* Zn at the Σ11 (113)[1-10] symmetric tilt grain boundary in fcc Cu, 1.18 solutes per nm² of boundary: r²SCAN (remark: this method missed its lab check) energy change on moving the solute from its most stable bulk Cu site to the most stable segregation site (negative if bound) -0.08 eV